Computed values

With rev-vdW-DF2, we obtain for the step Mo((CH₃)₃CN)2(N(CH₃)₂)2* ⟶ Mo((CH₃)₃CN)(N(CH₃)₂)2* + (CH₃)₃CN* over Mo(321) bearing 9.0 × 10¹⁴ NH cm⁻² (slab cell with a surface area of 1.67 nm²) (remark: the barrier may be far too high, as the path may not begin at the reactant's lowest pose; the layer rearranges into a higher form than its reference, and a lower one may exist; the search may have missed a lower arrangement of the layer; DFT didn't follow the whole path) a Mo–N distance in the transition state, breaking bond of 2.75 Å, an imaginary frequency of the transition state (magnitude, rigid slab) of 236 1/cm, a q_Bader(ads) at the TS of -0.80 e and a ZPE correction to E_a,fwd of -0.08 eV.